DFT results

Calculations on a single Co adatom on Ta(110) with Ti in a quarter of its top layer with DFT-PBEsol (remark: functionals disagree on its spin; the added element's arrangement is assumed) yield a minimum adatom–Ta distance in the ground-state adsorption geometry of 2.34 Å, an adsorption height at the most stable site, measured from the clean surface's topmost atom of 1.60 Å, a Bader charge in the most favourable adsorption site of -0.72 e and a magnitude of the adatom's Hirshfeld magnetic moment (spin only) at the lowest-energy site of 0.00 μB.